Computed values

compound  space group  system  functional  remark  result
tetragonal aluminum bismuth antimonide (Al2BiSb)  I-42d, No. 122  small hole polaron  r²SCAN+rVV10  no self-trapped carrier was found  EST 0.00 eV
Sr2MgH6  P-3m1  self-trapped electron  r²SCAN  no self-trapped carrier was found  EST 0.00 eV
cubic lanthanum copper antimonide (La3Cu3Sb4)  I-43d, No. 220  small hole polaron  r²SCAN  no self-trapped carrier was found  EST 0.00 eV
In2Ti2O7  C2/m  self-trapped electron  r²SCAN  -  EST 0.29 eV; energy level below the conduction band minimum 0.94 eV; lattice deformation energy 0.65 eV; activation energy for hopping 0.11 eV